When the band of the bend of CH bonded to two C and Hf (mixed with the C-C stretch of CH bonded to two C and Hf; the 3rd highest in wavenumber of 6 such; 4 modes per cell) at the reacting site after the step O-H* + HfCp2Cl2 → O-Hf(C5H5)2Cl* + HCl on alpha-cristobalite SiO<sub>2</sub> (101) surface carrying 4.9 × 10¹⁴ single silanols/cm² (in-plane cell area of 1.6 nm²) is calculated with rev-vdW-DF2 (remark: such values missed their lab check in r2SCAN+rVV10; the product may have lower forms), the intensity-weighted average harmonic wavenumber is 1056 cm-1.